DFT results

Task: estimate the harmonic transition-state theory on r2SCAN+rVV10//rev-vdW-DF2 result for the elementary step cyclo[CH₂CH₂CH₂CH₂CH₂CH₂CH₂CH₂]* → cyclo[CH₂CH₂CH₂CH₂CH₂CH₂CH₂CH]* + H* on the Cu(111) surface (remark: the same calculation in rev-vdW-DF2 missed its lab check on barriers).
Answer: log10(kf/s⁻¹) at 200 °C -1.0, log10(kf/s⁻¹) at 300 °C 1.4, log10(kf/s⁻¹) at 400 °C 3.1, log10 of the reverse reaction rate per site in s⁻¹ at unit coverages and 300 °C 8.7 and log₁₀ of the surface reaction probability per collision from the gas phase at 300 °C -8.0

Task: estimate the DD-r2SCAN result for the complex formed by silicon incorporated on the hafnium sublattice and fluorine incorporated on the oxygen sublattice in ordered Hf₀.₅Zr₀.₅O₂ (No. 7) (an ordered alloy, in its lowest form at each charge) (remark: not checked against measurements).
Answer: relaxation volume at charge +1, Fermi level at the top of the valence band 4.5 Å³, relaxation volume in charge state +1 with the Fermi level at the conduction band minimum 6.7 Å³, ∂E^f/∂ε_biax, (001) plane, tensile ε > 0, q = +1, EF = VBM -92 meV/% and formation energy change per unit tensile strain under [100] uniaxial stress, q = +1, EF at the valence band maximum -80 meV/%

Task: estimate the binary-encounter-Bethe (BEB) theory on Hartree-Fock orbitals with an ωB97M-V threshold result for gaseous GaH(NMe2) (name: (dimethylamido)hydridogallium) (remark: not checked against measurements).
Answer: peak electron-impact total ionization cross section (TICS) 11.3 Å² and electron energy E_max at peak ionization cross section 74 eV

Q: What does HSE06 on r2SCAN geometries give for an O atom (bonded to 3 Ga at 1.84 to 1.95 Å) in amorphous InGaO_x (In/Ga = 1/2) (defect-free, quenched sample 1) (remark: such values missed their lab check; a learned potential made the glass)?
A: The ¹⁷O NMR quadrupolar coupling parameter C_Q is 6.77 MHz.

Task: estimate the RPBE result for platinum incorporated on the silicon sublattice in Si₂Ti (No. 63) (the 4c Si site whose nearest neighbor is Si at 2.51 Å) (remark: not checked against measurements).
Answer: relative formation energy of Pt (most stable site = 0) under extreme Ti-rich conditions, at which a native defect forms at no energy cost 0.00 eV, relative formation energy of Pt (most stable site = 0) under extreme Si-rich conditions, at which a native defect forms at no energy cost 0.00 eV and defect formation energy relative to the lowest-energy Pt site, with chemical potentials halfway between their extremes 0.00 eV

Q: What does r2SCAN+rVV10 give for an O atom (bonded to C and V; one of 3 alike) of gaseous triisopropoxooxovanadium (VO(OiPr)3) (isolated molecule)?
A: The bonded O–C distance is 1.43 angstrom and the bonded O–V distance is 1.77 angstrom.

Q: What does scalar-relativistic r2SCAN give for an isolated neutral Mg–Ca atom pair (lowest electronic state found, positive if the Ca end is positive)?
A: The net electric dipole at a pair distance of 1.5 Å is 4.81 D, the net electric dipole at a pair distance of 1.6 Å is 4.96 D, the net electric dipole at a pair distance of 1.8 Å is 5.23 D, the net electric dipole at a pair distance of 2 Å is 5.52 D, the net electric dipole at a pair distance of 2.2 Å is 0.80 D and the net electric dipole at a pair distance of 2.4 Å is 1.36 D.

Q: What does HSE06 (relaxed in HSE06) give for interstitial molecular O₂ in amorphous In-Ga-Zn-O with In:Ga:Zn of 1:2:1 (at a site beside a void where it rests at charge 0 as a triplet O2 molecule, with O bonded to Zn at 2.37 Å, and O bonded to no metal, Fermi level at the conduction band minimum, against O2 gas) (remark: a learned potential made the glass; not checked against measurements, and a related check on crystals missed; without dispersion; one site in one model; includes a lasting rearrangement of the glass)?
A: The E_f (q = 0) is 1.21 eV, the E_f (q = -1) is 0.36 eV and the E_f (q = -2) is -0.35 eV.

Q: What does r2SCAN give for an extra Sb atom in amorphous Si3N4 (charge -1, mean over cells' lowest sites) (remark: this method missed its lab check; a learned potential made the glass; the guest binds to a flaw of the glass in some cells)?
A: The nearest-neighbour distance from Sb is 2.20 angstrom.

Task: estimate the r2SCAN + Landauer transport result for the fcc Cu(111) / 1 atomic plane of hcp Ru(0001) / fcc Cu(111) junction (listed from the bottom up, coherent, strained by up to 6.5%, close-packed rows parallel, the two leads aligned) (remark: this method missed its lab check on sharp joins of pure metals; an idealized interface; it has moments that may be an artifact).
Answer: specific resistance (resistance × area) 0.347 fΩ m², R̄ 27.9 % and conductance per area from the Landauer formula 0.8058 ×10¹⁵ S/m²

Q: What does rev-vdW-DF2 give for the band of the antisymmetric Si-Cl stretch of Cl bonded to Si (one mode per cell) at the reacting site after the step SiH2Cl2(g) → SiHCl2* + H* (at the two atoms of one dimer (bare Si and bare C)) on Si(001)-2×1 surface without adsorbates (2.4 nm² cell) (remark: the product may have lower forms)?
A: The average bond length for the stretching mode is 2.071 angstrom.

Task: estimate the r2SCAN+rVV10//rev-vdW-DF2 result for the reaction CH2C(CH2)CH2O* + O* → CH2C(CH)CH2O* + OH* on Ru(10-15) (remark: not checked against measurements).
Answer: ΔE_rxn (species adsorbed separately) 0.28 eV